formula & symmetry & case & functional & result \\
\hline
bismuth zinc oxyborate & Pba2, orthorhombic & - & PBE0 & theoretical E$_{g}$ (direct) 4.69 eV \\
cesium copper iodide (CsCu$_{2}$I$_{3}$) & #63 & geometry: r2SCAN-rVV10 & PBE0 & theoretical band gap 3.92 eV \\